{"compound": "wurtzite-structure CaO with 4 of its Ca atoms replaced by Be, 16 formula units per cell", "system": "one quasi-random structure, cell and atomic positions fully optimized", "method": "HSE06 on r2SCAN+rVV10 geometries", "remark": "not checked against measurements; the wurtzite cell is probably only metastable; the wurtzite cell's phonons weren't tested", "energy relative to the rock-salt phase [meV per formula unit]": 96.0}